DFT results

Calculations on Cu2BiSbS4 (P21/m) with GGA-PBE yield a shortest distance from Bi to its first shell of neighbours of 2.592 Å and a longest distance from Bi to its first shell of neighbours of 2.687 Å.
With PET-OMat-S (machine-learned potential), we obtain for B2SbP (P-4m2) an elastic constant C44 of 120.5 GPa, a Poisson's ratio (Hill average) of 0.169, a Vickers hardness (empirical estimate) of 15.21 GPa, a longitudinal speed of sound in a polycrystal of 7.193 km/s, a transverse speed of sound in a polycrystal of 4.539 km/s and an elastic Debye temperature of 605.7 K.
With r2SCAN meta-GGA, we obtain for cubic lead scandium tantalate a volume of 13.4 Å³ per atom.
With PBE0, we obtain for Li2Cu2NCl (Immm) a calculated band gap of 3.45 eV.